DFT results

Formula & Symmetry & Theory & Maximum site-projected spin moment [μB] \\
\hline
VF3 & R-3c & LAK & 1.871 \\